Within DFT-PBEsol, a neutral Au-on-Zr antisite in ZrAuGa in P3m1 (54-atom cell) is found to have an average DOS within approximately ±0.4 eV of the Fermi level of 0.420 states/eV per atom.

the V3Se4 (1 1 0) surface in C2/m (12.8-Å-thick slab) was studied in DFT-PBEsol (remark: not the ground state), where its mean nearest-neighbour distance equals 2.405 angstrom, its film thickness t from the outermost nuclear positions equals 12.12 angstrom and its minimum distance between any two atoms equals 2.328 angstrom.

Within hybrid DFT (HSE06), the Ba2Si (0 0 1) surface in Pnma (5.0-Å-thick slab) is found to have an electron affinity of 1.68 eV.

the TiTaW (11-20) surface in P3m1 (9.0-Å-thick slab) was studied in DFT (r2SCAN), where its average DOS within approximately ±0.2 eV of the Fermi level equals 1.061 states/eV per atom.

Within DFT (LDA), B on the C site (BC) in a sheet of Sc4C2F3 (substitution level 1/8) is found to have an average DOS within approximately ±0.4 eV of the Fermi level of 0.275 states/eV per atom.

Within DFT (r2SCAN), a neutral Si-on-C antisite in Nb4AuSiC2 in P-6m2 (32-atom cell) is found to have an average outward displacement of the defect's nearest neighbors of 0.159 angstrom and a largest atomic shift in the host crystal of 0.193 angstrom.

K2InGaTe4 in I-4 was studied in DFT (LDA) (remark: doubtful: it relaxed to a cell whose proportions differ from the given one's by over 8%), where its E_f equals -0.65 eV per atom.

Within hybrid DFT (HSE06), the LaYPd2In4 (0 1 0) surface in Amm2 (4.6-Å-thick slab) is found to have a calculated energy band gap of 0.00 eV.